{"formula": "the gas-phase reaction CdI → Cd + I", "xc": "a collision-limit estimate on CCSD(T)//PBE0-D3(BJ)", "remark": "not checked against measurements", "maximum possible log10 k∞ at 200 °C, k∞ in s⁻¹": 4.4, "maximum possible log10 k∞ at 300 °C, k∞ in s⁻¹": 6.0, "maximum possible log10 k∞ at 400 °C, k∞ in s⁻¹": 7.2}
{"formula": "WS2/MoS2/WS2 sandwich structure in the AbA/BcB/CaC configuration (bottom/middle/top)", "case": "stacking listed bottom to top, anions in uppercase, layers strained to a common in-plane lattice constant", "xc": "HSE06 on r2SCAN+rVV10 geometries", "remark": "not checked against measurements", "calculated band gap [eV]": 1.50}
{"formula": "gaseous PbOCl2", "case": "name: dichlorooxolead", "xc": "binary-encounter-Bethe (BEB) theory on Hartree-Fock orbitals with an ωB97M-V threshold", "remark": "not checked against measurements; too low, as an outer core shell is left out", "electron-impact TICS at 100 eV [Å²]": 10.4, "electron-impact TICS at 200 eV [Å²]": 8.20, "electron-impact TICS at 500 eV [Å²]": 4.77, "electron-impact TICS at 1000 eV [Å²]": 2.88}
{"formula": "OH-covered Al/Sc-terminated Al3Sc(111)", "case": "slab area 1.16 × 10⁻¹⁴ cm² per cell", "xc": "r2SCAN+rVV10//rev-vdW-DF2", "remark": "not checked against measurements; the surface itself rearranges; at best metastable in rev-vdW-DF2", "E_f per adsorbate at 15.5 nm⁻² (average, referenced to H2O(g) and H2(g)) [eV]": -1.38}
{"formula": "polar Pca2₁ phase of HfO2 with 12.5 cat.% Y and compensating vacancies on 3.12% of O sites", "case": "(001) film, biaxial strain ε = 0%, one quasi-random cation arrangement in a Hf28Y4O62 cell", "xc": "r²SCAN", "remark": "not checked against measurements", "cell parameter a [Å]": 5.261, "b lattice parameter [Å]": 5.069, "c [Å]": 5.123}
{"formula": "amorphous Si3N4 with 4.3 NH2 and 4.3 NH per nm²", "case": "reaction MoOF4 → MoOF3* + F* (opening one of the surface's Si-N bonds), 1.16 nm² cell", "xc": "r2SCAN+rVV10", "remark": "this method missed its lab check on barriers; its edge-sharing tetrahedra may be unusually reactive; one patch of a glass that a learned potential made; the slab has a lower form", "energy of the transition state with respect to the separated reactants [eV]": -0.79}
{"formula": "silicon-I", "case": "antimony-vacancy complex (VSi–SbSi), charge -2, spin 1/2, about D3d symmetry, nucleus: Si with 4 Si at 2.36 to 2.37 Å, 6.06 Å from the atom with the most spin, mean of 6 alike", "xc": "PBEsol on HSE06 geometries", "remark": "probably depends on the cell's size; sensitive to the k-mesh; the isotropic part lacks core polarization", "Fermi-contact hyperfine coupling a for silicon-29 [MHz]": -9.72, "anisotropic HF interaction constant b for ²⁹Si (defined by A∥ = a + 2b) [MHz]": -0.87}
{"formula": "α-cristobalite SiO2 (101) with silanol number α_OH = 4.9 nm⁻² (single silanols)", "case": "surface O atom (bonded to Si, and to Mo of the adsorbate; 0.5 Å below the adsorbate-free surface's top heavy atom) beside the adsorbed product of the step O-MoCl4* + NH3 → O-MoCl3(NH2)* + HCl (earlier: MoCl5 binds at O-H and loses Cl as HCl), at a coverage of 0.61/nm²", "xc": "PBEsol ΔSCF on r2SCAN+rVV10 geometries", "remark": "its lab check passed, but had no case like this; the product may have lower forms", "O 1s binding energy (referenced to the vacuum level of the adsorbate-free surface, calibrated to one measured line) [eV]": 538.34, "O 1s relative binding energy (substrate line set to zero) [eV]": 0.40}
{"formula": "Al-doped monoclinic Hf0.5Zr0.5O2 (P21/c) with 6.25% of cation sites doped, charge-compensating O vacancies on 1.56% of O sites and uncompensated O vacancies on a further 3.12%", "case": "fully relaxed, single Hf15Zr15Al2O61 SQS", "xc": "r2SCAN+rVV10", "effective CN of Al": 5.2, "mean bond length of aluminum atoms [Å]": 1.927, "effective CN of Hf": 6.5, "mean bond length of hafnium atoms [Å]": 2.122, "effective CN of Zr": 6.2, "mean bond length of zirconium atoms [Å]": 2.127}
{"formula": "amorphous InGaZnO4 quenched at 270 K/ps", "case": "O atom (bonded to 2 Ga and 1 Zn; 3.31 Å from the defect) at interstitial H (charge -1; as H on metal; nearest metals Zn at 1.6 Å, Zn at 1.8 Å, In at 2.7 Å, Zn at 3.2 Å and Zn at 3.6 Å)", "xc": "HSE06 on r2SCAN geometries", "remark": "such values missed their lab check; a learned potential made the glass; the structure isn't a minimum in HSE06; usually not the lowest form at this charge", "¹⁷O NMR quadrupolar coupling parameter C_Q [MHz]": 4.99}
{"formula": "amorphous Al2O3 with 7.2 OH per nm²", "case": "reaction [C2H3O2]* + WF6 → F* + [C2H3O2]WF5* at a full inhibitor layer of acetic acid (bound by AcOH + OH* → C2H3O2* + H2O; 5.4 per nm²), less one molecule per cell,, 1.11 nm² cell", "xc": "rev-vdW-DF2//r2SCAN+rVV10", "remark": "not checked against measurements; one patch of a glass that a learned potential made; the reference layer relaxed to a lower form; the slab has a lower form", "energy of the transition state with respect to the separated reactants [eV]": 0.33, "barrier height measured from the adsorbed state [eV]": 0.71, "E(adsorbed products) − E(separated reactants) [eV]": 0.11}
{"formula": "substitutional Ag at the Co site 0.1 Å below the Co/Si-terminated CoSi(100) surface", "xc": "RPBE on rescaled rev-vdW-DF2 geometries", "remark": "the same calculation in rev-vdW-DF2 missed its lab check on pure metals; the clean slab may be magnetic", "E_sub (Ag from Ag(s), Co to FM Co(s)) [eV]": 0.67}